Computed values

Formula & Symmetry & Case & Functional & Remark & Result \\
\hline
SrRuSn3 & I4mm & - & PBEsol & doubtful: the cell is unstable against strain in DFT & c11 54.28 GPa; c12 95.67 GPa; c13 60.99 GPa; c33 104.2 GPa; c44 18.29 GPa \\
CoAl5 & P-3m1 & - & PBEsol & - & net spin moment 0.09 μB per atom \\
CrMoAs2 & Pmc21 & (110) surface, 14.5 Å film & r2SCAN & doubtful & calculated bandgap 0.00 eV \\
ordered InTe0.5Se0.5 & R-3m & neutral Te vacancy defect, pure-element reservoirs, 28-atom supercell & PET-OMat-S (machine-learned potential) & - & defect formation energy 1.16 eV \\
Ba2CuSi2O7 & P-42_1m & Cl at the O position (site 1 of 3), 1/28 substitution & HSE06 & doubtful & calculated widest DOS gap near the Fermi level E_F 2.363 eV \\
ordered In0.875Ga0.125P0.5As0.5 & Pmm2 & neutral interstitial P, calculated in a cell of 32 atoms & HSE06 & - & calculated widest DOS gap near the Fermi level E_F 0.694 eV; calculated energy separation between the highest filled and lowest empty states 0.694 eV; net spin magnetic moment per cell 1 μ_B; maximum local spin moment 0.171 μ_B \\
TaNbCo & Fmmm & - & BEEF-vdW & - & density of states within about 0.4 eV of the Fermi energy 1.007 states/eV per atom \\
Ca2HfO4 (100) surface & Pbam & 5.7 Å slab & mTASK & - & ionization potential 4.67 eV \\